First-principles data

Within rev-vdW-DF2, Cu3N (Pm-3m) (remark: not checked against measurements) is found to have a harmonic enthalpy of formation at 298 K (from solid Cu and N2 gas at 1 bar) of 0.263 eV/atom.
Within rev-vdW-DF2, Hf2Si (I4/mcm) is found to have a harmonic enthalpy of formation at 298 K of -0.725 eV/atom.
WCl3 (R-3) was studied in RPBE//rev-vdW-DF2 (remark: not checked against measurements; has imaginary modes; open d shells are described poorly without a U), where its harmonic enthalpy of formation at 298 K (from solid W and Cl2 gas at 1 bar) equals -0.676 eV/atom.
Within rev-vdW-DF2, β1-Ni3Si is found to have a harmonic enthalpy of formation at 298 K of -0.447 eV/atom.